First-principles data

Formula & Symmetry & Case & Method & Remark & Result \\
\hline
ordered Sn0.2Si0.7Ge0.1 & Cm, No. 8 & - & PBEsol & - & formation energy from the elements 0.08 eV/atom \\
Cu1 Mg1 Y1 Zn1 & F-43m, No. 216 & fixed MgScCuZn cell & r2SCAN & without LO-TO splitting & highest optical phonon frequency at Γ 276 1/cm \\